| Crystal | System | Functional | Remark | Result |
|---|---|---|---|---|
| surface reaction SiH₃SiH₂_ads → SiH₃_ads + SiH₂_ads on Mo₅Si₃(110), Si termination | - | optB88-vdW//rev-vdW-DF2 | not checked against measurements | surface reaction energy ΔE, each adsorbate in its own cell -0.61 eV |
| reaction Al(N(CH3)2)3* + Co(tmeda)Cl2* → Al(N(CH3)2)3Cl* + Co(tmeda)Cl* on Al/Co-terminated CoAl(110) | tmeda: tetramethylethylenediamine | r2SCAN+rVV10//rev-vdW-DF2 | this method puts whole depositions too far uphill; the energy of spin polarization is rev-vdW-DF2's; the slab's lower magnetic state isn't used | surface reaction energy ΔE, each adsorbate in its own cell -0.73 eV |
| reaction Al(CH3CH(CH2)CH3)(Cp)* → Al(Cp)* + CH3CH(CH2)CH3* on Al-terminated RuAl(100) | - | r2SCAN+rVV10//rev-vdW-DF2 | this method puts whole depositions too far uphill | surface reaction energy ΔE, each adsorbate in its own cell 0.68 eV |
| the reaction BHOCH(CH2N(CH3)2)(CH3)* → dmap* + BH* on Ni(111) | dmap: 1-dimethylamino-2-propoxide | RPBE//rev-vdW-DF2 | not checked against measurements | surface reaction energy ΔE, each adsorbate in its own cell 0.76 eV |
| low-k organosilicate glass (SiCOH) with a 2:3 CH3:Si ratio (Si₂₇C₁₈O₄₅H₅₄ supercell) | reaction Si-O + NH3 → Si-NH2 + H-O of one molecule with one Si-O bond, averaged over 3 representative bonds | rev-vdW-DF2 on r2SCAN+rVV10 geometries | the same calculation in r2SCAN+rVV10 missed its lab check on reaction energies; the glass is a bond-switching model | reaction energy relative to the gas-phase molecule and the pristine glass (negative = exothermic) 0.69 eV |
| decomposition of adsorbed Al(CH₃CH(CH₃)O)(C₂H₅) to adsorbed Al(C₂H₅) and CH₃CH(CH₃)O fragments on the Al-terminated (110) surface of γ-TiAl | - | RPBE//rev-vdW-DF2 | this method puts whole depositions too far uphill | surface reaction energy ΔE, each adsorbate in its own cell 0.15 eV |
| reaction AlH* → Al* + H* on the Al/Rh-terminated RhAl(110) surface | - | optB88-vdW//rev-vdW-DF2 | this method puts whole depositions too far uphill | surface reaction energy ΔE, each adsorbate in its own cell 0.04 eV |
| dissociation of SiH₃Cl* into SiH₂Cl* and H* on the Si-terminated C54 TiSi₂(111) surface precovered with 10.3 Cl atoms/nm² | periodic surface cell of 1.36 square nanometres | rev-vdW-DF2 | not checked against measurements; the surface itself rearranges; the layer rearranges into a lower form than its reference; an adsorbed state may be short-lived; the layer has a lower arrangement that the search missed; may include a further rebuilding of the surface | surface reaction energy ΔE, each adsorbate in its own cell -0.23 eV |
| Si(100)-(2×1), with one H on each dimer atom | etch step (*Si)2(*SiH)CH + H2O2(g) → (*Si)2CH(OH) + *SiH(OH) (H2O2 breaking the C-Si dimer bond; C in place of the reacting Si atom), 1.18 nm² cell | r2SCAN+rVV10 | not checked against measurements | energy of reaction, separated reactants to product -4.03 eV |
| amorphous Al₂O₃ with 7.2 OH per 100 Å² of surface | reaction SiH3Cl → SiH3* + Cl*, 1.11 nm² periodic slab model | HSE06-D3(BJ)//r2SCAN+rVV10 | not checked against measurements; a product has no bond to the surface, and might desorb; one patch of a glass that a learned potential made; the slab has a lower form | E(adsorbed products) − E(separated reactants), with the surface annealed -1.11 eV |
| Cu₂O(100) with a bridging OH density of 5.6 nm⁻², as a model of the native oxide on Cu | reaction MoCl5 → MoCl4* + Cl*, 1.43 nm² periodic slab model | optB88-vdW//r2SCAN+rVV10 | not checked against measurements; the product is barely a minimum | E(adsorbed products) − E(separated reactants) -1.63 eV |
| Ru(0001) (clean surface) | reaction [C5H5N]* + Ru(PhEt)(Et-chd) → [C5H5N]Ru(PhEt)* + Et-chd (Ru(PhEt)(Et-chd) = (1-ethyl-1,4-cyclohexadiene)(ethylbenzene)ruthenium) at a full inhibitor layer of pyridine (bound by pyridine → pyridine*; 2.5 per nm²), 1.57 nm² periodic slab model | optB88-vdW//r2SCAN+rVV10 | not checked against measurements; a spectator ligand has slipped on or left its metal | ΔE_rxn (separated reactants → separated products) -0.59 eV |